Computed values

Task: estimate the GGA-PBEsol result for the (10-11) face of trigonal calcium cadmium antimonide (CaCd2Sb2) in P-3m1, #164 (14.2 Å thick film).
Answer: surface energy σ 0.59 J/m^2

Q: What does PET-OMAD-S (machine-learned potential) give for the (001) face of orthorhombic Pt-Sn compound PtSn4 in Ccce, #68 (13.1 Å thick film)?
A: The surface energy σ is 0.77 J/m^2.